DFT results

When the reaction acac* → CH3C(O)CHC(CH2)O* + H* on Mo(321) (acac: acetylacetonate) is calculated with optB88-vdW//rev-vdW-DF2 (remark: not checked against measurements), the ΔE_rxn (species adsorbed separately) is -0.58 eV. When the reaction HfCp(NMe2)3 → C11H22HfN3* + H* (by C-H scission; HfCp(NMe2)3 = (cyclopentadienyl)tris(dimethylamido)hafnium) at a full inhibitor layer of ethanol (bound by EtOH → C2H5O* + ½ H2; 5.7 per nm²), less one molecule per cell, on bare ruthenium(0001) (1.57 nm² supercell) is calculated with optB88-vdW//r2SCAN+rVV10 (remark: not checked against measurements; the inhibitors move aside, over an unknown barrier), the reaction energy with the products still adsorbed, referenced to the separated reactants is 0.06 eV.